Crystal & System & Method & Remark & Result \\
\hline
gas-phase dissociation WO(OMe) → W(OMe) + O & - & CCSD(T)//ωB97X-D3(BJ) & not checked against measurements; a ground state's spin is unsure & bond dissociation energy at 0 K 7.68 eV \\
amorphous Si3N4 with 4.3 F and 4.3 NH per nm² & reaction aniline → NHPh* + H* (by N-H scission, opening one of the surface's Si-N bonds), 1.16 nm² cell & ωB97M-V//r2SCAN+rVV10 & not checked against measurements; its edge-sharing tetrahedra may be unusually reactive; one patch of a glass that a learned potential made; the slab has a lower form & reaction energy (from the separated reactants to the adsorbed products) -1.30 eV \\
the reaction CH3N(CH)CH2* → CH3NCH* + CH2* on Cu(111) & - & harmonic transition-state theory on optB88-vdW//rev-vdW-DF2 & the same calculation in rev-vdW-DF2 missed its lab check on barriers & log10 of the forward rate constant in s⁻¹ (200 °C) -0.6; log10 of the forward rate constant in s⁻¹ (300 °C) 1.8; log10 of the forward rate constant in s⁻¹ (400 °C) 3.5; log10 of the backward rate constant in s⁻¹ (300 °C, per site at unit coverages) 4.7 \\
COH(ads) → CO(ads) + H(ads) on Si-terminated RhSi(011) (MnP type, axes b < a < c) & - & rev-vdW-DF2 & - & O-H distance in the transition state (breaking bond) 1.27 Å; magnitude of the transition state's imaginary frequency (rigid slab) 1314 cm-1; net Bader charge on the adsorbate in the transition state -0.63 e; zero-point correction to the forward barrier -0.19 eV \\
the gas-phase ligand exchange Si(OCH3)4 + AlH3 → SiH(OCH3)3 + AlH2(CH3O) & - & PW6B95-D3(BJ)//ωB97X-D3(BJ) & not checked against measurements; the saddle lies below the separated products & activation enthalpy at 298 K (from separated reactants, singlet path) -37.0 kJ/mol \\
otherwise hydrogen-terminated Ge(001) 2x1 surface & reaction Cl* + H* → HCl(g) (recombinative desorption) at the two atoms of one dimer (Ge-Cl and Si-H), 2.56 nm² cell & transition-state theory on RPBE//r2SCAN+rVV10 & r2SCAN+rVV10 missed its lab check on barriers; the products lie above the transition state; the saddle may be that of another motion & log10 of the rate constant of crossing the barrier in s⁻¹ (300 °C) -2.8; log10 of the rate constant of crossing the barrier in s⁻¹ (400 °C) -0.2; log10 of the rate constant of crossing the barrier in s⁻¹ (500 °C) 1.7 \\
zero-bias junction of FE HfO₂(001) (Pca2_1) with V-terminated VN(111) on both sides & 8 cation planes thick, rock-salt VN strained to fit the film, abrupt single-domain model, polarization counted from cubic fluorite & r2SCAN+rVV10 & not checked against measurements & lower principal strain of the electrode to fit the film (positive if tensile) 3.8 %; higher principal strain of the electrode to fit the film (positive if tensile) 4.1 % \\
F substituting for one Si atom at a depth of 0.7 Å in Si/Ti-terminated TiSi(210) & axes b < c < a, F relaxes off the site & rev-vdW-DF2 & this method missed its lab check on pure metals & substitution energy (F taken from gaseous HF minus ½ H2, Si returned to solid Si) 0.42 eV; segregation energy (from the like site 5.0 Å deep, negative if this site is favored) -0.99 eV \\
amorphous SiCN:H dielectric whose H atomic fraction is 21% (represented by Si₄₆N₃₂C₂₆H₂₈) & one Kr atom, at one cell's lowest site, centred 2.08 Å from the nearest atom of the undisturbed glass, closest contact Kr to H 2.63 Å & PBE0-D3(BJ) on r2SCAN+rVV10 geometries & not checked against measurements; the glass is a bond-switching model; bonds of the glass change & solution energy (from the free gas, negative if bound) -0.17 eV \\
Nb(110) bearing 0.8 terrace F per nm² & etch step *NbOF + *F → NbOF2(g) (the Nb is an adatom, and takes F from the terrace), 1.23 nm² cell & rev-vdW-DF2//r2SCAN+rVV10 & not checked against measurements & reaction energy (to the adsorbed products, before desorption) 0.52 eV \\
a single W adatom on W(110) with Sb in a quarter of its top layer & - & DFT (PBEsol) & the same calculation in r2SCAN+rVV10 missed its lab check on metal adatoms; the adatom is metastable, as it's lower once it enters or rearranges the surface; the adatom is partly embedded, or the surface buckles under it; the added element's arrangement is assumed & adsorption energy from the free atom (negative if bound) -6.493 eV \\
monoclinic (P21/c) ZrO2 with La on 6.25% of the cation sites, Y on 6.25% of the cation sites and compensating vacancies on 3.12% of the O sites & stress-free, one quasi-random Zr28La2Y2O62 cell & r2SCAN+rVV10 & - & mean Bader charge of La 2.15 e; mean Bader charge of Zr 2.67 e; mean Bader charge of Y 2.24 e; mean Bader charge of O -1.35 e \\
Ga₀.₇₅Sc₀.₂₅N with 16.7% cation-site La doping in the layered-hexagonal (h-BN-type) phase, layers held planar & stress-free, one quasi-random Ga28Sc12La8N48 cell & r2SCAN meta-GGA & not checked against measurements & energy relative to the wurtzite phase 221.3 meV per formula unit \\
the reaction Mo((CH3)3CN)(NH2)* → Mo(NH2)* + (CH3)3CN* on Mo/N-terminated β-Mo2N(001) & - & harmonic transition-state theory on r2SCAN+rVV10//rev-vdW-DF2 & the same calculation in rev-vdW-DF2 missed its lab check on barriers & log10 of the backward rate constant in s⁻¹ (300 °C, per site at unit coverages) 8.1 \\
the aqueous cleavage of the Si-Cl bond of Si(SiH3)3-Cl (a cluster model of silicon after a halogen's etch) by HO2⁻ (keeping its O-O bond) & 3 further explicit waters, etchant at 1 mol/L, associative path & ωB97M-V/C-PCM//B3LYP-D4 & this method missed its lab check; the change with temperature is unreliable; rough, as its top isn't a saddle & log10 of the Eyring rate per bond in s⁻¹ (80 °C, 1 mol/L of etchant) 6.4 \\
gas-phase reaction GaMe2(OiPr) → GaHMe2 + Me2CO & - & ωB97M(2)//PBE0-D3(BJ) & not checked against measurements & reaction enthalpy at 298 K 121.9 kJ/mol \\